At the PBE+U level, Mn$_{4}$TiSnO$_{8}$ (space group I$\bar{4}$m2) shows a largest local magnetic moment (spin contribution) of 4.590 μB.

According to PBE0@PBE, cubic HgF$_{2}$ has a calculated minimum direct energy gap of 3.752 eV.